Calculated properties

| formula | space group | theory | result |
|---|---|---|---|
| C14H8S4 | P2/c | r2SCAN+rVV10 | average partial charge on carbon by Bader partitioning -0.09 e; average partial charge on hydrogen by Bader partitioning 0.06 e; average partial charge on sulfur by Bader partitioning 0.18 e |
| Ce1 K2 S4 Sc1 | P2/m | r2SCAN+rVV10 | average partial charge on potassium by Bader partitioning 0.80 e; average partial charge on cerium by Bader partitioning 1.86 e; average partial charge on scandium by Bader partitioning 1.90 e; average partial charge on sulfur by Bader partitioning -1.34 e |
| Mg7 Zn5 | C2/m | r2SCAN | average partial charge on magnesium by Bader partitioning 1.41 e; average partial charge on zinc by Bader partitioning -1.98 e |
| In2 Sr1 Y2 | P4/mbm | r2SCAN | average partial charge on strontium by Bader partitioning 1.10 e; average partial charge on yttrium by Bader partitioning 1.31 e; average partial charge on indium by Bader partitioning -1.86 e |
| CaMgCu10 | Pmmm | r2SCAN | average partial charge on calcium by Bader partitioning 1.39 e; average partial charge on magnesium by Bader partitioning 1.59 e; average partial charge on copper by Bader partitioning -0.30 e |
| WMo7 | R-3m | r2SCAN | average partial charge on tungsten by Bader partitioning -0.18 e; average partial charge on molybdenum by Bader partitioning 0.03 e |
| Cr2 Cu1 O8 Pu1 | Cmmm | r2SCAN+U | average partial charge on copper by Bader partitioning 1.38 e; average partial charge on chromium by Bader partitioning 2.04 e; average partial charge on plutonium by Bader partitioning 2.68 e; average partial charge on oxygen by Bader partitioning -1.02 e |
| Cl6 Cr1 Li1 Tl2 | P-3m1 | r2SCAN+U+rVV10 | average partial charge on lithium by Bader partitioning 0.90 e; average partial charge on thallium by Bader partitioning 0.80 e; average partial charge on chromium by Bader partitioning 1.64 e; average partial charge on chlorine by Bader partitioning -0.69 e |
| Pd1 Rh1 Sn1 | Pnma | r2SCAN | average partial charge on rhodium by Bader partitioning -0.49 e; average partial charge on palladium by Bader partitioning -0.32 e; average partial charge on tin by Bader partitioning 0.81 e |
| Al4 Ge2 Ni1 Sr2 | I4/mmm | r2SCAN | average partial charge on strontium by Bader partitioning 1.26 e; average partial charge on nickel by Bader partitioning -3.71 e; average partial charge on aluminum by Bader partitioning 1.45 e; average partial charge on germanium by Bader partitioning -2.30 e |
| Ge1 Hf2 Pt2 Sn1 | Pm | r2SCAN | average partial charge on hafnium by Bader partitioning 1.84 e; average partial charge on platinum by Bader partitioning -1.87 e; average partial charge on tin by Bader partitioning 0.17 e; average partial charge on germanium by Bader partitioning -0.11 e |
| Cr4RuIr | F-43m | r2SCAN | average partial charge on chromium by Bader partitioning 0.43 e; average partial charge on ruthenium by Bader partitioning -0.54 e; average partial charge on iridium by Bader partitioning -1.18 e |